Simulation summary

PBEsol on HSE06 geometries gives Cl on C's site next to Sc on Si's site in 4H-SiC (P63mc) (4H polytype, charge +1, spin 1/2, on the quasi-cubic site of C and the quasi-cubic site of Si, about Cs symmetry, nucleus: C with 4 Si at 1.87 to 1.89 Å, 3.1 Å from the atom with the most spin) an isotropic ¹³C hyperfine coupling a of 29.3 MHz, an axial ¹³C hyperfine coupling b (A∥ = a + 2b) of 1.26 MHz and a net spin on the atom (in its Voronoi cell) of 0.025 electrons.
r2SCAN+rVV10 predicts that the ligand transfer O* + COF2 → O-COF* + F*, which hands F to a top Y atom (originally bonded to 5 O) on pristine bixbyite Y$_2$O$_3$(111) surface (cell area 1.94 nm²) (remark: the saddle covers only a later part of the step) has a zero-point correction to the activation barrier (from the adsorbed state) of -0.02 eV and a zero-point correction to the transition-state energy (relative to the separated reactants) of 0.02 eV.